Simulation summary

When rocksalt TaC (Fm-3m, No. 225) (+1.6% (001) biaxial strain, out-of-plane dimension fixed) is calculated with WC, the DOS near EF (about ±0.2 eV) is 0.323 states/eV per atom and the avg. Fermi velocity vF is 9.360 10⁵ m/s.